Computed values

diamond cubic Si [Fd-3m], interstitial C next to interstitial F, charge 0, Cs symmetry, local vibrational mode: the 2nd highest of 3 by HSE06 at r2SCAN's lattice → harmonic wavenumber for a supercell of 64 lattice sites with single-k-point sampling 854 cm^-1
amorphous SiO2 with 4.1 OH per nm², band of the umbrella of CH3 bonded to Si (3 modes per cell) at the reacting site after the step O-H* + SiMe3Cl → O-SiMe3* + HCl, 1.5 nm² cell by GGA-PBEsol (remark: such values missed their lab check in r2SCAN+rVV10; one small patch, and a learned potential made the glass; the product may have lower forms) → mean harmonic wavenumber weighted by IR intensity 1211 cm^-1